Computed values

Calculations on the reaction O-H* + Ru(EtCp)2 → O-Ru(EtCp)* + EtCpH (Ru(EtCp)2 = bis(ethylcyclopentadienyl)ruthenium) at a full inhibitor layer of butanethiol (bound by BuSH + OH* → C4H9S* + H2O; 3.3 per nm²) on amorphous HfO₂ with 6.7 OH/nm² (in-plane cell area 1.19 nm²) with optB88-vdW//r2SCAN+rVV10 (remark: not checked against measurements; one patch of a glass that a learned potential made; the separated products may be too high) yield a reaction energy (from the separated reactants to the separated products) of 0.85 eV.
Calculations on CH* dissociation to C* and H* on CoSi₂(111) terminated by Si with rev-vdW-DF2 (remark: not checked against measurements; the surface itself rearranges) yield a reaction energy (each species adsorbed separately) of 0.58 eV.